First-principles data

Zr3GeTe3 [I4132]
functional: r2SCAN+rVV10
volume: 25.6 Å³/atom

W2HfO8 [C2/c], (001) surface plane
functional: r2SCAN meta-GGA
surface energy: 0.69 J/m2

Bi2Ca2O5 [P-1]
functional: HSE06 hybrid DFT
calculated band gap: 3.75 eV

Ce5Zr3O16 [C222]
functional: HSE06 hybrid DFT
calculated band gap: 3.52 eV